{"formula": "SnGe", "sg": "Cm", "case": "neutral Ge vacancy (next to 2 Ge and 2 Sn), 36-atom cell, Sn-rich", "xc": "SG4", "remark": "doubtful: it includes the strain energy of another functional's geometry", "energy of formation [eV]": 1.39}
{"formula": "ZnHfN₂", "sg": "I4̄2d, tetragonal", "case": "neutral Hf antisite on the Zn site, relative to the pure elements, supercell of 32 atoms", "xc": "HSE06", "remark": "doubtful: it includes the strain energy of another functional's geometry", "energy of formation [eV]": -0.51}
{"formula": "URuAl", "sg": "P6̄2m, hexagonal", "case": "neutral Ru vacancy (next to 6 Al and 3 U), relative to the pure elements, supercell of 27 atoms", "xc": "r2SCAN", "remark": "doubtful: it includes the strain energy of another functional's geometry", "energy of formation [eV]": 2.53}
{"formula": "MgRuAs", "sg": "P4/nmm, tetragonal", "case": "neutral Mg vacancy, relative to the pure elements, supercell of 24 atoms", "xc": "PET-OMat-S (machine-learned potential)", "energy of formation [eV]": 0.78}
{"formula": "Ga₈P₆AsSb", "sg": "Amm2, orthorhombic", "case": "neutral Ga vacancy (next to 1 As, 2 P and 1 Sb), relative to the pure elements, supercell of 32 atoms", "xc": "PBEsol+D3(BJ)", "remark": "doubtful: it includes the strain energy of another functional's geometry", "energy of formation [eV]": 2.71}
{"formula": "In₆AlAs₅Sb₂", "sg": "P1, triclinic", "case": "neutral Cu interstitial defect, relative to the pure elements, supercell of 28 atoms", "xc": "BEEF-vdW", "remark": "doubtful: it includes the strain energy of another functional's geometry", "energy of formation [eV]": 1.56}
{"formula": "TiRuAl₂", "sg": "F4̄3m, cubic", "case": "neutral Ti antisite on the Ru site, relative to the pure elements, supercell of 32 atoms", "xc": "PBEsol", "energy of formation [eV]": 2.52}
{"formula": "V₆Al₂C", "sg": "Immm, orthorhombic", "case": "neutral vanadium vacancy (14-fold site), relative to the pure elements, supercell of 36 atoms", "xc": "r2SCAN", "energy of formation [eV]": 3.38}